{"formula": "monoclinic (P21/c) Hf0.5Zr0.5O2 with Al on 6.25% and Y on 6.25% of cation sites and compensating vacancies on 3.12% of O sites", "case": "zero pressure, one Hf14Zr14Al2Y2O62 SQS", "xc": "r2SCAN meta-GGA", "mean strain-clamped static permittivity, electronic plus ionic": 18.3, "ε_min^S (static, smallest principal value)": 15.9, "intermediate principal static κ at fixed strain": 19.0, "largest principal static dielectric constant at fixed strain": 20.1}
{"formula": "vacancy-compensated Gd-doped ZrO2 (monoclinic, P21/c) with 6.25% Gd on cation sites and 1.56% vacancies on O sites", "case": "polar-phase (001) in-plane lattice, ε_∥ = +3%, this phase in its lowest-energy epitaxial orientation, single quasirandom Zr30Gd2O63 supercell", "xc": "GGA-PBEsol", "remark": "not checked against measurements", "mean strain-clamped static permittivity, electronic plus ionic": 20.7, "low-frequency clamped dielectric constant normal to the film, long and twofold axes in-plane": 22.6, "average ion-clamped dielectric constant ε_∞": 5.19, "ε_min^S (static, smallest principal value)": 18.0, "intermediate principal static κ at fixed strain": 21.6, "largest principal static dielectric constant at fixed strain": 22.7}
{"formula": "gallium-doped tetragonal ZrO2 (space group P42/nmc) with Ga on 6.25% of its cation sites and compensating vacancies on 1.56% of its O sites", "case": "polar-phase (001) in-plane lattice, ε_∥ = -1%, this phase in its lowest-energy epitaxial orientation, single quasirandom Zr30Ga2O63 supercell", "xc": "r2SCAN meta-GGA", "remark": "the same calculation in r2SCAN+rVV10 missed its lab check", "mean strain-clamped static permittivity, electronic plus ionic": 42.0, "static ε^S_33 in the film frame, with the fourfold axis in the film plane": 56.0, "ε_min^S (static, smallest principal value)": 18.8, "intermediate principal static κ at fixed strain": 51.1, "largest principal static dielectric constant at fixed strain": 56.2}
{"formula": "P42/nmc-phase HfO2 with 12.5% Ce on the cation sublattice, dopants filling neighbouring cation planes one by one, the planes normal to the b axis of the polar phase", "case": "fully relaxed Hf28Ce4O64 supercell", "xc": "r2SCAN meta-GGA", "remark": "the same calculation in r2SCAN+rVV10 missed its lab check; the tetragonal cell is distorted, and is tetragonal only on average; functionals disagree widely; the atoms moved further after the cell was relaxed, which leaves some stress", "mean strain-clamped static permittivity, electronic plus ionic": 52.4, "ε_min^S (static, smallest principal value)": 21.1, "intermediate principal static κ at fixed strain": 37.9, "largest principal static dielectric constant at fixed strain": 98.4}
{"formula": "vacancy-compensated Be-doped Pca2₁ Hf0.5Zr0.5O2, Be on 9.38% of cation sites and vacancies on 4.69% of O sites", "case": "zero pressure, one Zr15Hf14Be3O61 SQS", "xc": "GGA-PBEsol", "mean strain-clamped static permittivity, electronic plus ionic": 22.6, "static dielectric tensor component ε_11 at fixed strain, with 1 along the long axis a": 21.1, "b-axis static k value at fixed strain": 22.9, "static relative permittivity ε_r along the polar c-axis at constant strain": 23.9}
{"formula": "anatase cell of 16 TiO2 units with 1 of its titanium atoms replaced by tellurium", "case": "stress-free, space group P-4m2, the ideal anatase cell's axes a ≤ b, single domain at 0 K and fixed strain", "xc": "GGA-PBEsol", "remark": "the same calculation in r2SCAN+rVV10 missed its lab check; functionals give different space groups; the gap is narrow, which makes responses unsure", "avg. static dielectric constant κ": 66.8, "static dielectric constant along a": 83.5, "b-axis static dielectric constant": 83.5, "zero-frequency relative permittivity for E ∥ c": 33.5}
{"formula": "polar orthorhombic (Pca21) ZrO2 with Ta on 12.5% of the cation sites and compensating vacancies on 3.12% of the cation sites", "case": "stress-free, one quasi-random Zr27Ta4O64 cell", "xc": "r²SCAN+rVV10", "mean strain-clamped static permittivity, electronic plus ionic": 26.4, "static dielectric tensor component ε_11 at fixed strain, with 1 along the long axis a": 22.3, "b-axis static k value at fixed strain": 28.0, "static relative permittivity ε_r along the polar c-axis at constant strain": 28.8}
{"formula": "polar orthorhombic (Pca21) Hf0.5Zr0.5O2 with Al on 12.5% of the cation sites and W on 6.25% of the cation sites", "case": "stress-free, one quasi-random Hf13Zr13Al4W2O64 cell", "xc": "GGA-PBEsol", "mean strain-clamped static permittivity, electronic plus ionic": 27.8, "static dielectric tensor component ε_11 at fixed strain, with 1 along the long axis a": 21.1, "b-axis static k value at fixed strain": 31.3, "static relative permittivity ε_r along the polar c-axis at constant strain": 31.1}
{"formula": "gallium-doped tetragonal Hf0.5Zr0.5O2 (space group P42/nmc) with Ga on 6.25% of its cation sites and compensating vacancies on 1.56% of its O sites", "case": "polar-phase (001) in-plane lattice, ε_∥ = 0%, this phase in its lowest-energy epitaxial orientation, single quasirandom Hf15Zr15Ga2O63 supercell", "xc": "r²SCAN+rVV10", "remark": "this method missed its lab check; the tetragonal cell is distorted, and is tetragonal only on average", "mean strain-clamped static permittivity, electronic plus ionic": 48.3, "static ε^S_33 in the film frame, with the fourfold axis in the film plane": 71.3, "ε_min^S (static, smallest principal value)": 18.7, "intermediate principal static κ at fixed strain": 52.1, "largest principal static dielectric constant at fixed strain": 74.1}
{"formula": "vacancy-compensated Ca-doped Pca2₁ ZrO2, Ca on 3.12% of cation sites and vacancies on 1.56% of O sites", "case": "(111) film, biaxial strain ε = +2%, one quasi-random cation arrangement in a Zr31CaO63 cell", "xc": "DFT-LDA", "remark": "not checked against measurements", "mean strain-clamped static permittivity, electronic plus ionic": 28.3, "static dielectric constant normal to the film at fixed strain": 29.6, "average ion-clamped dielectric constant ε_∞": 5.41, "static dielectric tensor component ε_11 at fixed strain, with 1 along the long axis a": 22.9, "b-axis static k value at fixed strain": 29.6, "static relative permittivity ε_r along the polar c-axis at constant strain": 32.5}
{"formula": "P42/nmc tetragonal ZrO2 containing 6.25% aluminum and 6.25% tantalum on the metal sites", "case": "polar-phase (001) in-plane lattice, ε_∥ = +2%, this phase in its lowest-energy epitaxial orientation, single quasirandom Zr28Al2Ta2O64 supercell", "xc": "r2SCAN meta-GGA", "remark": "the same calculation in r2SCAN+rVV10 missed its lab check; the tetragonal cell is distorted, and is tetragonal only on average", "mean strain-clamped static permittivity, electronic plus ionic": 27.5, "static ε^S_33 in the film frame, with the fourfold axis in the film plane": 31.9, "ε_min^S (static, smallest principal value)": 17.9, "intermediate principal static κ at fixed strain": 29.8, "largest principal static dielectric constant at fixed strain": 34.9}
{"formula": "vacancy-compensated Sc-doped Pca2₁ ZrO2, Sc on 6.25% of cation sites and vacancies on 1.56% of O sites", "case": "(111) film, biaxial strain ε = -1%, one quasi-random cation arrangement in a Zr30Sc2O63 cell", "xc": "r²SCAN+rVV10", "remark": "not checked against measurements", "mean strain-clamped static permittivity, electronic plus ionic": 24.1, "static dielectric constant normal to the film at fixed strain": 24.3, "average ion-clamped dielectric constant ε_∞": 5.01, "static dielectric tensor component ε_11 at fixed strain, with 1 along the long axis a": 20.5, "b-axis static k value at fixed strain": 25.0, "static relative permittivity ε_r along the polar c-axis at constant strain": 26.7}
{"formula": "monoclinic (P21/c) HfO2 with Gd on 12.5% and Ti on 6.25% of cation sites and compensating vacancies on 3.12% of O sites", "case": "zero pressure, one Hf26Gd4Ti2O62 SQS", "xc": "GGA-PBEsol", "mean strain-clamped static permittivity, electronic plus ionic": 19.4, "ε_min^S (static, smallest principal value)": 15.7, "intermediate principal static κ at fixed strain": 20.0, "largest principal static dielectric constant at fixed strain": 22.6}
{"formula": "monoclinic (P21/c) Hf0.5Zr0.5O2 with Ga on 6.25% of the cation sites and F on 3.12% of the anion sites", "case": "stress-free, one quasi-random Hf15Zr15Ga2O62F2 cell", "xc": "DFT-LDA", "mean strain-clamped static permittivity, electronic plus ionic": 18.1, "ε_min^S (static, smallest principal value)": 15.0, "intermediate principal static κ at fixed strain": 19.2, "largest principal static dielectric constant at fixed strain": 20.1}
{"formula": "monoclinic (P21/c) Hf0.5Zr0.5O2 with Ca on 3.12% of the cation sites and compensating vacancies on 1.56% of the O sites", "case": "stress-free, one quasi-random Zr16Hf15CaO63 cell", "xc": "HSE06 hybrid DFT", "mean strain-clamped static permittivity, electronic plus ionic": 18.0, "ε_min^S (static, smallest principal value)": 15.3, "intermediate principal static κ at fixed strain": 18.7, "largest principal static dielectric constant at fixed strain": 20.0}
{"formula": "vacancy-compensated Mg-doped Hf0.5Zr0.5O2 (monoclinic, P21/c) with 3.12% Mg on cation sites and 1.56% vacancies on O sites", "case": "polar-phase (111) in-plane lattice, ε_∥ = -1%, this phase in its lowest-energy epitaxial orientation, single quasirandom Zr16Hf15MgO63 supercell", "xc": "DFT-LDA", "remark": "not checked against measurements; the monoclinic phase is strongly distorted", "mean strain-clamped static permittivity, electronic plus ionic": 23.8, "ε_zz(0) at fixed strain, z along the film normal, long axis ≈55° and twofold axis ≈55° from z, z within its acute angle": 22.2, "average ion-clamped dielectric constant ε_∞": 5.08, "ε_min^S (static, smallest principal value)": 17.0, "intermediate principal static κ at fixed strain": 21.9, "largest principal static dielectric constant at fixed strain": 32.4}
{"formula": "vacancy-compensated La-doped Pca2₁ Hf0.5Zr0.5O2, La on 6.25% of cation sites and vacancies on 1.56% of O sites", "case": "(111) film, biaxial strain ε = -2%, one quasi-random cation arrangement in a Hf15Zr15La2O63 cell", "xc": "GGA-PBEsol", "remark": "not checked against measurements", "mean strain-clamped static permittivity, electronic plus ionic": 25.0, "static dielectric constant normal to the film at fixed strain": 27.1, "average ion-clamped dielectric constant ε_∞": 5.28, "static dielectric tensor component ε_11 at fixed strain, with 1 along the long axis a": 21.9, "b-axis static k value at fixed strain": 25.7, "static relative permittivity ε_r along the polar c-axis at constant strain": 27.3}
{"formula": "Ce-doped tetragonal HfO2 (P42/nmc) with 6.25% of the cation sites substituted", "case": "polar-phase (111) in-plane lattice, ε_∥ = +3%, this phase in its lowest-energy epitaxial orientation, single quasirandom Hf30Ce2O64 supercell", "xc": "r²SCAN+rVV10", "remark": "this method missed its lab check; the tetragonal cell is distorted, and is tetragonal only on average", "mean strain-clamped static permittivity, electronic plus ionic": 24.4, "static permittivity normal to the film at fixed strain, with its fourfold axis at about 55° to the film's normal": 22.8, "ε_min^S (static, smallest principal value)": 19.2, "intermediate principal static κ at fixed strain": 26.5, "largest principal static dielectric constant at fixed strain": 27.6}
{"formula": "polar o-HfO2 with 6.25% of the cations replaced by Si", "case": "(001) film, biaxial strain ε = 0%, one quasi-random cation arrangement in a Hf30Si2O64 cell", "xc": "r²SCAN+rVV10", "remark": "not checked against measurements", "mean strain-clamped static permittivity, electronic plus ionic": 23.4, "static dielectric constant normal to the film at fixed strain": 25.9, "average ion-clamped dielectric constant ε_∞": 4.64, "static dielectric tensor component ε_11 at fixed strain, with 1 along the long axis a": 18.4, "b-axis static k value at fixed strain": 26.0, "static relative permittivity ε_r along the polar c-axis at constant strain": 25.9}
{"formula": "polar orthorhombic (Pca21) Hf0.5Zr0.5O2 with Er on 6.25% of the cation sites and compensating vacancies on 1.56% of the O sites", "case": "stress-free, one quasi-random Hf15Zr15Er2O63 cell", "xc": "r2SCAN meta-GGA", "mean strain-clamped static permittivity, electronic plus ionic": 23.5, "static dielectric tensor component ε_11 at fixed strain, with 1 along the long axis a": 20.3, "b-axis static k value at fixed strain": 24.9, "static relative permittivity ε_r along the polar c-axis at constant strain": 25.2}
{"formula": "TiO2:Sr (rutile, 2 Sr_Ti + 2 V_O in 8 f.u.)", "case": "stress-free P1 phase, most stable arrangement tested, ideal rutile frame with a ≤ b, single-domain state at fixed strain and 0 K", "xc": "DFT-LDA", "remark": "the same calculation in r2SCAN+rVV10 missed its lab check; the rutile cell is probably only metastable; the rutile cell is partly reconstructed; functionals give different forms of the rutile cell; undoped rutile TiO2 comes out much too soft", "avg. static dielectric constant κ": 21.0, "static dielectric constant along a": 19.2, "b-axis static dielectric constant": 20.6, "zero-frequency relative permittivity for E ∥ c": 23.2}
{"formula": "vacancy-compensated In-doped Hf0.5Zr0.5O2 (monoclinic, P21/c) with 12.5% In on cation sites and 3.12% vacancies on O sites", "case": "zero pressure, one Hf14Zr14In4O62 SQS", "xc": "r²SCAN+rVV10", "mean strain-clamped static permittivity, electronic plus ionic": 17.7, "ε_min^S (static, smallest principal value)": 15.1, "intermediate principal static κ at fixed strain": 18.0, "largest principal static dielectric constant at fixed strain": 19.9}
{"formula": "Ti-doped tetragonal Hf0.5Zr0.5O2 (P42/nmc) with 6.25% of the cation sites substituted", "case": "polar-phase (001) in-plane lattice, ε_∥ = -2%, this phase in its lowest-energy epitaxial orientation, single quasirandom Hf15Zr15Ti2O64 supercell", "xc": "DFT-LDA", "remark": "the same calculation in r2SCAN+rVV10 missed its lab check; functionals disagree widely", "mean strain-clamped static permittivity, electronic plus ionic": 40.0, "static ε^S_33 in the film frame, with the fourfold axis in the film plane": 50.8, "ε_min^S (static, smallest principal value)": 20.9, "intermediate principal static κ at fixed strain": 44.2, "largest principal static dielectric constant at fixed strain": 55.0}
{"formula": "polar orthorhombic (Pca21) Hf0.5Zr0.5O2 with Ba on 6.25% of the cation sites and compensating vacancies on 3.12% of the O sites", "case": "stress-free, one quasi-random Hf15Zr15Ba2O62 cell", "xc": "DFT-LDA", "mean strain-clamped static permittivity, electronic plus ionic": 23.3, "static dielectric tensor component ε_11 at fixed strain, with 1 along the long axis a": 21.1, "b-axis static k value at fixed strain": 23.6, "static relative permittivity ε_r along the polar c-axis at constant strain": 25.3}
{"formula": "tetragonal (P42/nmc) ZrO2 with Zn on 3.12% of the cation sites and W on 3.12% of the cation sites", "case": "stress-free, one quasi-random Zr30ZnWO64 cell", "xc": "GGA-PBEsol", "remark": "the same calculation in r2SCAN+rVV10 missed its lab check", "mean strain-clamped static permittivity, electronic plus ionic": 53.0, "ε_min^S (static, smallest principal value)": 20.7, "intermediate principal static κ at fixed strain": 67.7, "largest principal static dielectric constant at fixed strain": 70.7}
{"formula": "monoclinic (P21/c) HfO2 with La on 6.25% of the cation sites and Nb on 6.25% of the cation sites", "case": "clamped to the polar phase's (001) plane at 0% biaxial strain, in its own lowest orientation, one quasi-random Hf28La2Nb2O64 cell", "xc": "DFT-LDA", "remark": "not checked against measurements", "mean strain-clamped static permittivity, electronic plus ionic": 19.1, "static permittivity normal to the film at fixed strain, with its long axis along the film's normal and its twofold axis in the film's plane": 15.7, "average ion-clamped dielectric constant ε_∞": 5.15, "ε_min^S (static, smallest principal value)": 15.4, "intermediate principal static κ at fixed strain": 20.4, "largest principal static dielectric constant at fixed strain": 21.5}
{"formula": "polar o-Hf0.25Zr0.75O2 with 6.25% of the cations replaced by Ge", "case": "zero pressure, one Zr23Hf7Ge2O64 SQS", "xc": "HSE06 hybrid DFT", "mean strain-clamped static permittivity, electronic plus ionic": 26.2, "static dielectric tensor component ε_11 at fixed strain, with 1 along the long axis a": 20.0, "b-axis static k value at fixed strain": 29.3, "static relative permittivity ε_r along the polar c-axis at constant strain": 29.2}
{"formula": "gadolinium-doped tetragonal HfO2 (space group P42/nmc) with Gd on 6.25% of its cation sites and compensating vacancies on 1.56% of its O sites", "case": "polar-phase (001) in-plane lattice, ε_∥ = -3%, this phase in its lowest-energy epitaxial orientation, single quasirandom Hf30Gd2O63 supercell", "xc": "DFT-LDA", "remark": "the same calculation in r2SCAN+rVV10 missed its lab check", "mean strain-clamped static permittivity, electronic plus ionic": 33.9, "zero-frequency relative permittivity along the film normal at constant strain, with the tetrad axis parallel to the normal": 21.1, "ε_min^S (static, smallest principal value)": 21.0, "intermediate principal static κ at fixed strain": 39.6, "largest principal static dielectric constant at fixed strain": 41.3}
{"formula": "TiO2:Gd (rutile, 2 Gd_Ti + 1 V_O in 12 f.u.)", "case": "stress-free P1 phase, most stable arrangement tested, ideal rutile frame with a ≤ b, single-domain state at fixed strain and 0 K", "xc": "GGA-PBEsol", "remark": "the same calculation in r2SCAN+rVV10 missed its lab check; the rutile cell is partly reconstructed; the rutile cell can't hold a distortion that may lower it; the cell is polar, so this may be a frozen ferroelectric's response; undoped rutile TiO2 comes out much too soft", "avg. static dielectric constant κ": 45.8, "static dielectric constant along a": 33.7, "b-axis static dielectric constant": 38.0, "zero-frequency relative permittivity for E ∥ c": 65.8}
{"formula": "monoclinic (P21/c) ZrO2 with Gd on 6.25% of the cation sites, Ge on 3.12% of the cation sites and compensating vacancies on 1.56% of the O sites", "case": "stress-free, one quasi-random Zr29Gd2GeO63 cell", "xc": "GGA-PBEsol", "mean strain-clamped static permittivity, electronic plus ionic": 20.4, "ε_min^S (static, smallest principal value)": 17.1, "intermediate principal static κ at fixed strain": 21.1, "largest principal static dielectric constant at fixed strain": 22.9}
{"formula": "O-deficient Si-doped monoclinic Hf0.5Zr0.5O2 (P21/c), 3.12% of cations replaced by Si and 3.12% of O sites vacant without charge compensation", "case": "zero pressure, one Zr16Hf15SiO62 SQS", "xc": "r²SCAN+rVV10", "remark": "not checked against measurements", "mean strain-clamped static permittivity, electronic plus ionic": 19.5, "average ion-clamped dielectric constant ε_∞": 5.18, "ε_min^S (static, smallest principal value)": 14.9, "intermediate principal static κ at fixed strain": 20.5, "largest principal static dielectric constant at fixed strain": 23.2}
{"formula": "vacancy-compensated In-doped HfO2 (monoclinic, P21/c) with 6.25% In on cation sites and 1.56% vacancies on O sites", "case": "polar-phase (111) in-plane lattice, ε_∥ = 0%, this phase in its lowest-energy epitaxial orientation, single quasirandom Hf30In2O63 supercell", "xc": "GGA-PBEsol", "remark": "not checked against measurements", "mean strain-clamped static permittivity, electronic plus ionic": 24.9, "ε_zz(0) at fixed strain, z along the film normal, long axis ≈55° and twofold axis ≈55° from z, z within its acute angle": 21.2, "average ion-clamped dielectric constant ε_∞": 4.91, "ε_min^S (static, smallest principal value)": 16.0, "intermediate principal static κ at fixed strain": 22.8, "largest principal static dielectric constant at fixed strain": 36.0}